{"formula": "KBa3Nb4O12", "sg": "P4/mmm", "case": "neutral vacant Ba site (VBa) (site 3 of 3), cell size N_atoms = 40", "xc": "PBEsol+DMFT", "largest long-lived d-shell local moment in the paramagnetic state [μ_B]": 0.144, "maximum instantaneous local moment of a d shell [μ_B]": 1.424}
{"formula": "PtPdS4", "sg": "P21/c", "case": "I substituting for S (next to 2 Pd and 1 S), 12.5% I", "xc": "PBEsol+DMFT", "largest long-lived d-shell local moment in the paramagnetic state [μ_B]": 0.025, "maximum instantaneous local moment of a d shell [μ_B]": 0.823}
{"formula": "WCr", "sg": "Pm-3m", "xc": "PBEsol+DMFT", "largest long-lived d-shell local moment in the paramagnetic state [μ_B]": 0.120, "maximum instantaneous local moment of a d shell [μ_B]": 1.812, "quasiparticle mass enhancement 1/Z": 1.157}
{"formula": "Ru2CoCuAl2", "sg": "P4/mmm", "xc": "PBEsol+DMFT", "largest long-lived d-shell local moment in the paramagnetic state [μ_B]": 0.257, "maximum instantaneous local moment of a d shell [μ_B]": 1.491, "quasiparticle mass enhancement 1/Z": 1.323}
{"formula": "Mn4Pd3Ni", "sg": "Fmmm", "xc": "PBEsol+DMFT", "largest long-lived d-shell local moment in the paramagnetic state [μ_B]": 3.844, "maximum instantaneous local moment of a d shell [μ_B]": 3.941}
{"formula": "(1 0 0) BaCaCuO3 surface", "sg": "C2/m", "case": "12.4 Å slab", "xc": "PBEsol+DMFT", "largest long-lived d-shell local moment in the paramagnetic state [μ_B]": 0.242, "maximum instantaneous local moment of a d shell [μ_B]": 0.901, "quasiparticle mass enhancement 1/Z": 1.511}
{"formula": "NbCo2Ga", "sg": "Fm-3m", "xc": "PBEsol+DMFT", "largest long-lived d-shell local moment in the paramagnetic state [μ_B]": 0.538, "maximum instantaneous local moment of a d shell [μ_B]": 1.696, "quasiparticle mass enhancement 1/Z": 1.963}
{"formula": "Pd3TlH", "sg": "Pm-3m", "case": "Ge-on-Tl substitution (GeTl), sublattice concentration 1/7", "xc": "PBEsol+DMFT", "largest long-lived d-shell local moment in the paramagnetic state [μ_B]": 0.016, "maximum instantaneous local moment of a d shell [μ_B]": 0.690}
{"formula": "AgAlO2", "sg": "Pna21", "case": "Fe substituting for Al, 1 in 8", "xc": "PBEsol+DMFT", "largest long-lived d-shell local moment in the paramagnetic state [μ_B]": 4.684, "maximum instantaneous local moment of a d shell [μ_B]": 4.714}
{"formula": "Ta3PdPt2", "sg": "P4/mmm", "xc": "PBEsol+DMFT", "largest long-lived d-shell local moment in the paramagnetic state [μ_B]": 0.026, "maximum instantaneous local moment of a d shell [μ_B]": 0.835, "quasiparticle mass enhancement 1/Z": 1.006}
{"formula": "SrRhNiSb2", "sg": "P4/nmm", "xc": "PBEsol+DMFT", "largest long-lived d-shell local moment in the paramagnetic state [μ_B]": 0.130, "maximum instantaneous local moment of a d shell [μ_B]": 1.133, "quasiparticle mass enhancement 1/Z": 1.172}
{"formula": "VPt3", "sg": "Pm-3m", "case": "As-on-vanadium substitution (As_V), 25% As substitution", "xc": "PBEsol+DMFT", "largest long-lived d-shell local moment in the paramagnetic state [μ_B]": 1.187, "maximum instantaneous local moment of a d shell [μ_B]": 2.151}